DFT results

Within DFT-r2SCAN, a Zn atom (bonded to 4 O; to 5 O without the defect; 2.42 Å from the defect) at an O vacancy holding two H (charge 0; as two H on metals; the missing O was bonded to 1 Ga and 3 Zn; nearest metals Ga at 1.7 Å, Zn at 2.2 Å, Zn at 2.4 Å, Zn at 2.5 Å and Zn at 3.3 Å) in amorphous Ga-Zn oxide (Ga:Zn = 1:2) (remark: such values missed their lab check; a learned potential made the glass; includes a lasting rearrangement of the glass) is found to have a QCC C_Q for Zn-67 of 23.1 MHz and an asymmetry parameter η of the electric field gradient tensor of 0.88.